{"formula": "ThB12(001) slab", "sg": "Fm-3m, No. 225", "case": "3.8 Å film", "xc": "rVV10", "remark": "doubtful", "density of states within about 0.2 eV of the Fermi level [states/eV per atom]": 0.156}
{"formula": "Hg2Zn2SeSTe2", "sg": "Pm, No. 6", "xc": "Stillinger-Weber (force field)", "bulk modulus [GPa]": 64}